Simulation summary

When threefold-coordinated F in 2 nm HfO2 on 1.205 nm SiO2 with a +0.4 V dipole is calculated with HSE06 trap levels in a Markov noise model with charge-sheet steps, the log10 of the burst (telegraph) noise in µV is 1.93.